First-principles data

- Si-Si bond breaking in SiH(OH)-Si by H2O with H₃PO₄ assistance, edge site, ten-atom Si cage with H termination, (100)-face cluster model, aqueous, 3 further explicit waters, etchant at 1 mol/L, associative path: LC-ωPBE-D3(BJ)/SMD//B3LYP-D4 (remark: this method missed its lab check; in ωB97M-V/SMD it lies below a neighboring minimum, so is no barrier from that side) Gibbs energy of the first transition state relative to the separated reactants (Si-O forms and 2 H transfers, 25 °C) 84.2 kJ/mol
- clean Rh(111), ordered monolayer of the alkyne C10H18 (R-C≡CH → RCC* + ½ H2, R = octyl), 5.36 molecules per nm², 1 per cell: rev-vdW-DF2 (remark: this kind of calculation missed its lab check) monolayer thickness (from the uncoated surface's top atom to the molecules', not counting H) 12.0 Å
- pre-reaction complex of the gas-phase insertion InF₃ + SiHCl → In(SiHClF)F₂, singlet: PBE0-D3(BJ)//ωB97X-D3(BJ) (remark: not checked against measurements) enthalpy at 298 K relative to the separated reactants -167.6 kJ/mol
- ligand-exchange pathway from GeCl₄ + Ga(CH₃)₃ to GeCl₃CH₃ + Ga(CH₃)₂Cl in the gas phase: r2SCAN-D4//ωB97X-D3(BJ) (remark: not checked against measurements) reaction enthalpy at 298 K -102.5 kJ/mol
- amorphous ternary oxide containing indium and gallium in a mole ratio of 1 to 5, mean spectrum of 8 random O atoms, defect-free, quenched sample 8, 1 eV broadening, energy scale calibrated to ZnO's measured peak: r2SCAN with half a core hole (remark: not checked against measurements; a learned potential made the glass) peak cross-section of the O K-edge absorption (1st of 2 peaks) 1.02 Mb, peak cross-section of the O K-edge absorption (2nd of 2 peaks) 0.98 Mb
- atomic N adsorbed on α-quartz SiO2(0001) with 9.7 F per nm², coverage 0.70 per nm²: r2SCAN+rVV10 (remark: at best metastable, as a reacted form is lower in r2SCAN+rVV10) deformation energy of the surface 0.00 eV, interaction energy of the deformed adsorbate and surface -0.09 eV, nonlocal dispersion term of the adsorption energy -0.06 eV, zero-point energy change on adsorption 0.01 eV
- AlSb (aluminium antimonide) (F4̄3m, #216), Sb primary knock-on atom (PKA), bonded to 4 Al, 144-atom cell at 0 K, kicked along [0.17 -1 0.01], 48° from pointing at a bonded neighbour, on a line that passes 1.8 Å from the Al atom 4.8 Å ahead, one trajectory after a recoil of 14.3 eV: r2SCAN molecular dynamics number of vacant Al sites left 0.00, number of vacant Sb sites left 1, number of atoms left out of place (interstitial, shifted or on another element's site) 3, number of atoms that took a like atom's site 0.00, final distance of the struck atom from its site 4.5 Å
- Si₂H₆* → SiH₃SiH₂* + H* on F-precovered, Si-terminated Mo₃Si(110) (17.7 F/nm²), 1.35 nm² cell: harmonic transition-state theory on r2SCAN+rVV10//rev-vdW-DF2 (remark: the same calculation in rev-vdW-DF2 missed its lab check on clean surfaces' barriers; the surface itself rearranges; it may split as it lands; the layer rearranges into a higher form than its reference, and a lower one may exist) log10 of the forward rate constant in s⁻¹ (200 °C) -18.3, log10 of the forward rate constant in s⁻¹ (300 °C) -13.3, log10 of the forward rate constant in s⁻¹ (400 °C) -9.7
- Zn-doped InSb (F-43m, 9.0×10²⁰ cm⁻³, 6.25% of In sites substituted), periodic array of neutral dopants, at the undoped r2SCAN+rVV10 lattice, no spin-orbit coupling: HSE06 on r2SCAN geometries (remark: not checked against measurements) band velocity relative to the undoped band's (corrected for the array's band folding, at the Fermi surface) 1, spectral weight kept by the unfolded band (at the Fermi surface) 97 %, share of the band on Zn (at the Fermi surface) 1.7 %, share of the band on the replaced atom before doping (at the Fermi surface) 1.3 %
- excess Pd atom in non-crystalline Si₃N₄, Fermi level at mid-gap: r²SCAN (remark: not checked against measurements; a learned potential made the glass; the guest binds to a flaw of the glass in some cells) most stable charge state 0.00 e
- ordered Hf₀.₅Zr₀.₅O₂ (Pc, #7), titanium-gallium pair (Ti_Hf–Ga_Hf), polar orthorhombic phase, Hf and Zr in alternate (001) planes, charge 0, spin 1/2, about C1 symmetry: r2SCAN on HSE06 geometries (remark: a lower, rearranged state exists) net spin on all the Ga atoms 0.00 electrons, net spin on all the Hf atoms -0.01 electrons, net spin on all the O atoms 1.05 electrons, net spin on all the Ti atoms -0.03 electrons, net spin on all the Zr atoms -0.01 electrons
- otherwise H-passivated Si(001)-(2 × 1) surface, reaction Ga(CH3)2* + H* → GaCH3* + CH4(g) (elimination from an adsorbed fragment; the group's CH3 leaves with the other site's H) at neighbouring atoms of two dimers in one row (Ge-Ga(CH3)2 and Ge-H), 2.36 nm² cell: r2SCAN+rVV10 (remark: its k-points omit Γ, so the gap may be too wide) lowest unoccupied level of the slab (after the step, with any gaseous product gone, relative to vacuum) -3.27 eV
- dissociation of adsorbed MoO₂Cl₂ into adsorbed MoO₂Cl and Cl on Cl-precovered Mo(321) (7.2 Cl atoms per nm²), 1.11 nm² cell: rev-vdW-DF2 (remark: the layer rearranges into a higher form than its reference, and a lower one may exist; the saddle is mainly another motion than the bond's breaking) Mo-Cl distance in the transition state (breaking bond) 3.67 Å, magnitude of the transition state's imaginary frequency (rigid slab) 13 cm-1, net Bader charge on the adsorbate in the transition state -2.20 e, zero-point correction to the forward barrier -0.01 eV
- IrSi (iridium monosilicide) (Pnma, #62), interstitial niobium (Nbᵢ) diffusion, axes b < a < c: RPBE on r2SCAN geometries (remark: not checked against measurements) migration barrier (along [010]) 1.58 eV, migration barrier (in all three dimensions) 1.85 eV, solution energy at the highest saddle (against bulk Nb) 3.53 eV, energy of the true interstitial above the lowest form, where it takes a host atom's site 0.89 eV, migration barrier as a true interstitial, never resting on a host atom's site 0.69 eV
- amorphous In-Ga-Zn oxide (In:Ga:Zn = 2:3:1), In atom (bonded to 4 O; to 5 O without the defect; 2.44 Å from the defect) at an O vacancy holding one H (charge +1; as H on metal; the missing O was bonded to 2 In and 2 Ga; nearest metals Ga at 1.9 Å, Ga at 2.2 Å, In at 2.4 Å, In at 2.4 Å and Zn at 3.5 Å): r²SCAN (remark: such values missed their lab check, which had only other elements; a learned potential made the glass) quadrupole coupling C_Q of ¹¹⁵In 405 MHz, field-gradient asymmetry η 0.53
- rutile GeO2 (P42/mnm), Si on Ge's site next to a vacancy of O, charge +1, spin 1/2, about C2v symmetry, nucleus: Ge with 5 O at 1.83 to 1.90 Å, with the most spin, mean of 2 alike: r2SCAN on HSE06 geometries (remark: this charge is never the stable one) quadrupole coupling eQVzz/h of ⁷³Ge 16.3 MHz, net spin on the atom (in its Voronoi cell) 0.227 electrons
- the reaction Ir(EtCp)(chd)* → Ir(cyclo[C(CHCH3)CHCHCHCH])(chd)* + H* on Ir(211) precovered with 1.6 (EtCp) per nm², 1.82 nm² cell, chd: 1,3-cyclohexadiene: rev-vdW-DF2 C-H distance in the transition state (breaking bond) 1.56 Å, magnitude of the transition state's imaginary frequency (rigid slab) 885 cm-1, net Bader charge on the adsorbate in the transition state -0.47 e, zero-point correction to the forward barrier -0.14 eV
- the gas-phase dissociation Zr(NHMe)(NMe2)3⁺ → Zr(NHMe)(NMe2)2⁺ + NMe2: ωB97M-V//ωB97X-D3(BJ) (remark: not checked against measurements) dissociation energy at 0 K 2.18 eV
- amorphous oxide with a metal composition of In:Ga:Zn = 1:2:1, O atom (bonded to 2 Ga and 1 Zn; 3.24 Å from the defect) at interstitial H (charge -1; as H on metal; nearest metals Zn at 1.6 Å, Ga at 1.9 Å, Ga at 3.0 Å, Ga at 3.1 Å and Ga at 3.2 Å): r²SCAN (remark: not checked against measurements; a learned potential made the glass; usually not the lowest form at this charge; without the cell's charged background, about 0.2 eV higher per unit of positive charge; with the core hole its sign may differ) initial-state O 1s binding-energy shift (relative to its element's mean in the defect-free film) 0.04 eV, initial-state O 1s binding-energy shift (relative to the same atom without the defect) 0.07 eV
- α-PdCl2(110), reaction Pd* + 2 Cl* + N2H4(g) → Pd vacancy + PdCl2(N2H4)(g) at a top Pd atom (originally bonded to 4 Cl), 1.55 nm² cell: rev-vdW-DF2//r2SCAN+rVV10 (remark: not checked against measurements) overall reaction energy per atom removed 2.67 eV
- interstitial H in the Cu(111) subsurface, 2.0 H atoms/nm², most stable site 2.15 to 4.3 Å deep: r2SCAN+rVV10 on rescaled rev-vdW-DF2 geometries absorption energy (H taken from gaseous ½ H2, negative if exothermic) 0.45 eV
- hydroxylated hexagonal La2O3(0001), with 10.0 OH per nm², surface O atom (bonded to H and 3 La; donating an H bond to S; 0.7 Å below the adsorbate-free surface's top heavy atom) beside reacted H2S (split into SH (on La) and H (on O)), coverage 0.83 per nm²: r2SCAN ΔSCF on r2SCAN+rVV10 geometries (remark: its lab check passed, but had no case like this; one of several forms of this termination; the surface is metastable, as it has a lower form; the substrate's O line converged slowly; other products may be lower) initial-state part of the O 1s shift (relative to the substrate's own line) 0.90 eV
- HfO₂ + 6.25 at.% K (cation basis), orthorhombic Pbca, antipolar, with 4.69% of O sites empty to balance the dopant charge, stress-free, one quasi-random Hf30K2O61 cell: HSE06 on r2SCAN+rVV10 geometries (remark: not checked against measurements; the polar phase is strongly distorted) highest filled level relative to the polar Pca21 phase's (aligned at the anions) -0.32 eV, lowest empty level relative to the polar Pca21 phase's (aligned at the anions) -0.38 eV
- Cl-doped rutile GeO₂ (P42/mnm) with 3.12% of the O sites substituted (2.2×10²¹ cm⁻³), periodic array of neutral dopants, at the undoped r2SCAN lattice, no spin-orbit coupling: TASK on r2SCAN geometries (remark: not checked against measurements) shift of the valence band edge on doping (aligned at the host's cores) -0.017 eV, spectral weight kept by the valence band edge 95 %, share of the valence band edge on Cl 3.8 %, shift of the conduction band edge on doping (aligned at the host's cores) -0.078 eV, spectral weight kept by the conduction band edge 97 %, share of the conduction band edge on Cl 2.0 %
- dimerized Si(100) (2×1) with a monolayer of Cl, one on each dimer atom, C atom (in CH2O; bonded to 2 H and O, and to Si of the surface) of reacted HCHO (inserted into a surface Si-Si bond), coverage 0.85 per nm²: r2SCAN on r2SCAN+rVV10 geometries (remark: other products may be lower) Bader charge of C (ground state) -0.21 e, Bader charge of C (with the core hole, counting its charge) -0.84 e, adsorbate's gain of Bader electrons with the core hole (which overstates the charge transfer) 0.39
- 3C-gallium monophosphide, osmium-on-gallium substitution, net spin 1 μB at charge 0 and 2 μB at charge -1: r²SCAN (remark: the spin is unsure) mass-weighted displacement ΔQ between the charge states (0/-1) 1.97 amu^½ Å, largest displacement of an atom between the charge states (0/-1) 0.09 Å
- RhSi (Pnma), Be on Si's site: PBEsol on r2SCAN geometries (remark: not checked against measurements) solution energy (against bulk Be and bulk Si) 1.20 eV
- Ag on Ti's site in amorphous TiSi, mean over sites: r²SCAN (remark: not checked against measurements; a learned potential made the glass; some hops differ from the host atom's; only 2 sites gave a value; sites were chosen for an easy hop of the host's atom) binding energy to a neighbouring Ti vacancy (positive if they attract) 0.24 eV
- reaction Pt(CH3)2(cod)* + O* → Pt(CH3)2* + cyclo[CH(O)CH2CH2CHCHCH2CH2CH]* on Pt(111), cod: 1,5-cyclooctadiene: optB88-vdW//rev-vdW-DF2 (remark: the same calculation in rev-vdW-DF2 missed its lab check; only an estimate, as no saddle converged) activation barrier from the separately adsorbed reactants 1.47 eV
- antiferrodistortive strontium titanium trioxide, osmium-on-titanium substitution, charge +1, spin 3/2, about C1 symmetry, nucleus: Os with 6 O at 1.93 to 1.96 Å, part of the defect and with the most spin: HSE06 (remark: some of the distortion may be the host's own) net spin on the atom (in its Voronoi cell) 1.939 electrons, net s spin on the atom (in its PAW sphere) 0.097 electrons, net p spin on the atom (in its PAW sphere) 0.015 electrons, net d spin on the atom (in its PAW sphere) 1.976 electrons, net f spin on the atom (in its PAW sphere) -0.022 electrons
- excess Ni atom in non-crystalline Nb₂O₅, charge +2, mean over cells' lowest sites: r²SCAN (remark: a learned potential made the glass) Bader charge of Ni 1.33 e, net spin moment 2 μB
- Au(100) surface carrying 17.8 adsorbed chlorine atoms per nm², with no termination before adsorption, removal of one surface atom as AuCl2(g), 1.34 nm² cell: RPBE//r2SCAN+rVV10 (remark: not checked against measurements; a lower structure may exist; a rebuilt layer, which a real surface needn't reach; an upper bound) removal energy (at the easiest site found, with any ligands taken from the surface) -0.18 eV